Computed values

When interstitial H near the interface of SiO2 on relaxed Si0.75Ge0.25(001) (0.2 Å into the Si0.75Ge0.25 from interface 1, bonded to 2 Si at charge +1, bonded to 1 Si at charge -1) is calculated with HSE06 (remark: one site in one model; a metastable level; its depth differs with its charge; this method missed its lab check), the ε(0/-1) − E<sub>VBM</sub>, Si<sub>0.75</sub>Ge<sub>0.25</sub> is 0.46 eV, the distance below the Si<sub>0.75</sub>Ge<sub>0.25</sub> CBM of the Fermi level at which charge states 0 and -1 have equal formation energy is 0.55 eV, the ε(0/-1) − E<sub>VBM</sub>, a-SiO<sub>2</sub> is 4.61 eV and the trap level (0/-1) below E<sub>C</sub> of a-SiO<sub>2</sub> is 2.86 eV. When Au on Si's site near the interface of pseudomorphic Si0.75Ge0.25 on Si(001) (2.1 Å into the Si0.75Ge0.25 from interface 1, at a site bonded to 4 Si) is calculated with HSE06 (remark: one site in one model), the ε(+1/0) − E<sub>VBM</sub>, Si<sub>0.75</sub>Ge<sub>0.25</sub> is 0.09 eV, the distance below the Si<sub>0.75</sub>Ge<sub>0.25</sub> CBM of the Fermi level at which charge states +1 and 0 have equal formation energy is 0.83 eV, the ε(+1/0) − E<sub>VBM</sub>, Si is 0.35 eV, the trap level depth E<sub>c</sub> − E<sub>t</sub> for the +1/0 transition, relative to E<sub>c</sub> of silicon is 0.78 eV, the ε(0/-1) − E<sub>VBM</sub>, Si<sub>0.75</sub>Ge<sub>0.25</sub> is 0.36 eV and the distance below the Si<sub>0.75</sub>Ge<sub>0.25</sub> CBM of the Fermi level at which charge states 0 and -1 have equal formation energy is 0.55 eV. When B on Si's site near the interface of HfO2/SiO2 on Si0.75Ge0.25(001) strained to Si (0.0 Å into the Si0.75Ge0.25 from interface 1, the upper (001) face of Si0.75Ge0.25 against SiO2) is calculated with TASK (remark: one site in one model; one charge is only metastable; includes a wider rearrangement of the stack; the same calculation in HSE06 missed its lab check), the ε(+1/0) − E<sub>VBM</sub>, Si<sub>0.75</sub>Ge<sub>0.25</sub> is -1.36 eV.